Simulation summary

Compound & Symmetry & Functional & Enthalpy of formation [eV/atom] \\
\hline
orthorhombic TaNb2N5 & Cmc21 & r2SCANh & -1.15 \\
monoclinic Al2NbO5 & P21/c & r2SCAN+rVV10 & -3.13 \\
orthorhombic NdCo3Ga2 & Cmmm & r²SCAN & -0.25 \\
orthorhombic Zr5B3 & Cmcm & r²SCAN & -0.52 \\